Calculated properties

PET-OMat-S (machine-learned potential) predicts that Hf$_2$NbO$_8$Ti (Pmmm, No. 47) has a lowest optical phonon frequency at Γ (imaginary shown as negative) of -177.3 cm^-1. GGA-PBEsol predicts that CsCl-type CoFe (under biaxial strain of -3.6% in the (001) plane, other dimensions fixed) has a lowest optical phonon frequency at Γ (imaginary shown as negative) of 277.6 cm^-1. rigid-ion Morse (force field) predicts that MgO$_6$SrTi$_2$ (I$\bar{4}$2m, No. 121) has a lowest optical phonon frequency at Γ (imaginary shown as negative) of -103.7 cm^-1. SevenNet-l3i5 (machine-learned potential) gives AlGa$_2$In$_2$Sb$_5$ (Imm2, No. 44) a lowest optical phonon frequency at Γ (imaginary shown as negative) of 33.96 cm^-1.